DFT results

## densified amorphous SiO2, one HF molecule, at one cell's bottleneck, in a ring of 10 Si and 10 O atoms, centred 1.9 Å from the nearest atom of the undisturbed glass, closest contact H to O 1.55 Å
r²SCAN on r²SCAN+rVV10 geometries results
remark: not checked against measurements; the glass is a bond-switching model; a lower path may be missing
Ea for permeation (highest transition state on the easiest route through the glass vs. the free gas): 0.70 eV
overall diffusion barrier along the optimal minimum-energy path (MEP) through the glass, referenced to the lowest-energy site: 0.99 eV